According to scalar-relativistic r²SCAN, the isolated neutral S–Hf diatomic system (lowest electronic state found, relative to the separated-atom limit) (remark: not checked against measurements; lacks spin-orbit coupling, which matters here) has an interatomic potential at 0.9 Å of 195.7 eV, an interatomic potential at 1 Å of 122.7 eV, an interatomic potential at 1.1 Å of 77.36 eV, an interatomic potential at 1.2 Å of 49.53 eV, an interatomic potential at 1.3 Å of 31.45 eV and an interatomic potential at 1.4 Å of 18.51 eV.

At the scalar-relativistic r²SCAN level, an isolated pair of neutral Co and Re atoms (lowest electronic state found, relative to the separate atoms) (remark: not checked against measurements) shows an interatomic potential at 0.3 Å of 11009.0 eV, an interatomic potential at 0.35 Å of 7266.2 eV, an interatomic potential at 0.4 Å of 4898.7 eV, an interatomic potential at 0.45 Å of 3413.0 eV, an interatomic potential at 0.5 Å of 2444.7 eV and an interatomic potential at 0.6 Å of 1310.4 eV.

According to scalar-relativistic Hartree-Fock, the isolated neutral K–Cu diatomic system (lowest electronic state found, relative to the separated-atom limit) (remark: not checked against measurements) has an interatomic potential at 1.1 Å of 49.56 eV, an interatomic potential at 1.2 Å of 33.06 eV, an interatomic potential at 1.3 Å of 22.24 eV, an interatomic potential at 1.4 Å of 15.18 eV, an interatomic potential at 1.5 Å of 10.58 eV and an interatomic potential at 1.6 Å of 7.543 eV.

At the scalar-relativistic PBE0 level, the isolated neutral F–Ga diatomic system (lowest electronic state found, relative to the separated-atom limit) (remark: not checked against measurements) shows an interatomic potential at 0.15 Å of 9411.7 eV, an interatomic potential at 0.2 Å of 5361.4 eV, an interatomic potential at 0.25 Å of 3396.4 eV, an interatomic potential at 0.3 Å of 2278.9 eV, an interatomic potential at 0.35 Å of 1533.8 eV and an interatomic potential at 0.4 Å of 1057.3 eV.

At the scalar-relativistic r²SCAN level, the isolated neutral Ge–La diatomic system (lowest electronic state found, relative to the separated-atom limit) (remark: not checked against measurements; r2SCAN's free La atom has a configuration that isn't the lowest in CCSD(T)) shows an interatomic potential at 1.6 Å of 16.37 eV, an interatomic potential at 1.8 Å of 5.495 eV, an interatomic potential at 2 Å of 0.277 eV, an interatomic potential at 2.2 Å of -1.980 eV and an interatomic potential at 2.4 Å of -2.729 eV.

At the scalar-relativistic r²SCAN level, the isolated neutral Be–Fe diatomic system (lowest electronic state found, relative to the separated-atom limit) (remark: not checked against measurements) shows an interatomic potential at 0.1 Å of 7557.7 eV, an interatomic potential at 0.125 Å of 5294.0 eV, an interatomic potential at 0.15 Å of 3886.9 eV, an interatomic potential at 0.2 Å of 2261.2 eV, an interatomic potential at 0.25 Å of 1398.4 eV and an interatomic potential at 0.3 Å of 908.6 eV.

At the scalar-relativistic PBE0 level, the isolated neutral Ca–Bi diatomic system (lowest electronic state found, relative to the separated-atom limit) (remark: not checked against measurements; lacks spin-orbit coupling, which matters here) shows an interatomic potential at 1.1 Å of 138.2 eV, an interatomic potential at 1.2 Å of 95.39 eV, an interatomic potential at 1.3 Å of 66.29 eV, an interatomic potential at 1.4 Å of 45.78 eV, an interatomic potential at 1.5 Å of 31.58 eV and an interatomic potential at 1.6 Å of 21.83 eV.

According to scalar-relativistic LDA, the isolated neutral H–Sb diatomic system (lowest electronic state found, relative to the separated-atom limit) (remark: not checked against measurements) has an interatomic potential at 1.2 Å of 1.019 eV, an interatomic potential at 1.3 Å of -0.849 eV and an interatomic potential at 1.4 Å of -1.995 eV.

According to scalar-relativistic LDA, an isolated pair of neutral Cl and Pb atoms (lowest electronic state found, relative to the separate atoms) (remark: not checked against measurements; lacks spin-orbit coupling, which matters here) has an interatomic potential at 1.6 Å of 10.67 eV, an interatomic potential at 1.8 Å of 1.556 eV, an interatomic potential at 2 Å of -2.511 eV and an interatomic potential at 2.2 Å of -4.125 eV.

At the scalar-relativistic LDA level, the isolated neutral Ga–Lu diatomic system (lowest electronic state found, relative to the separated-atom limit) (remark: not checked against measurements) shows an interatomic potential at 1.4 Å of 27.26 eV, an interatomic potential at 1.5 Å of 17.83 eV, an interatomic potential at 1.6 Å of 11.54 eV, an interatomic potential at 1.8 Å of 4.478 eV, an interatomic potential at 2 Å of 0.783 eV and an interatomic potential at 2.2 Å of -1.104 eV.

At the scalar-relativistic Hartree-Fock level, an isolated pair of neutral Ag and Sb atoms (lowest electronic state found, relative to the separate atoms) (remark: not checked against measurements) shows an interatomic potential at 1.4 Å of 49.75 eV, an interatomic potential at 1.5 Å of 32.49 eV, an interatomic potential at 1.6 Å of 21.28 eV, an interatomic potential at 1.8 Å of 9.072 eV, an interatomic potential at 2 Å of 3.625 eV and an interatomic potential at 2.2 Å of 1.151 eV.

At the scalar-relativistic MP2 level, the isolated neutral B–Pt diatomic system (lowest electronic state found, relative to the separated-atom limit) (remark: not checked against measurements; lacks spin-orbit coupling, which matters here) shows an interatomic potential at 0.8 Å of 116.0 eV, an interatomic potential at 0.9 Å of 65.60 eV, an interatomic potential at 1 Å of 36.09 eV, an interatomic potential at 1.1 Å of 18.51 eV, an interatomic potential at 1.2 Å of 7.822 eV and an interatomic potential at 1.3 Å of 1.255 eV.

According to scalar-relativistic MP2, the isolated neutral P–W diatomic system (lowest electronic state found, relative to the separated-atom limit) (remark: not checked against measurements; lacks spin-orbit coupling, which matters here) has an interatomic potential at 1.6 Å of 3.538 eV, an interatomic potential at 1.8 Å of -2.141 eV and an interatomic potential at 2 Å of -3.413 eV.

According to scalar-relativistic CCSD(T), the isolated neutral Ca–I diatomic system (lowest electronic state found, relative to the separated-atom limit) (remark: not checked against measurements) has an interatomic potential at 0.7 Å of 629.4 eV, an interatomic potential at 0.8 Å of 404.6 eV, an interatomic potential at 0.9 Å of 272.4 eV, an interatomic potential at 1 Å of 188.6 eV, an interatomic potential at 1.1 Å of 131.1 eV and an interatomic potential at 1.2 Å of 90.79 eV.

According to scalar-relativistic r²SCAN, the isolated neutral Si–Pb diatomic system (lowest electronic state found, relative to the separated-atom limit) (remark: not checked against measurements) has an interatomic potential at 0.6 Å of 956.5 eV, an interatomic potential at 0.7 Å of 578.3 eV, an interatomic potential at 0.8 Å of 355.5 eV and an interatomic potential at 0.9 Å of 219.8 eV.

According to scalar-relativistic Hartree-Fock, the isolated neutral Al–Tl diatomic system (lowest electronic state found, relative to the separated-atom limit) (remark: not checked against measurements; lacks spin-orbit coupling, which matters here) has an interatomic potential at 1.6 Å of 12.17 eV, an interatomic potential at 1.8 Å of 5.517 eV, an interatomic potential at 2 Å of 2.233 eV, an interatomic potential at 2.2 Å of 0.665 eV and an interatomic potential at 2.4 Å of -0.020 eV.